DFT results

rMS-RPBEl run on CaPdAgPb2 (No. 119) finished: mean atomic volume = 26.2 Å^3/atom
SG4 run on TaNbW2 (Pmmm) finished: DOS near EF (about ±0.2 eV) = 0.710 states/eV per atom, mean Fermi velocity ⟨vF⟩ = 6.644 10⁵ m/s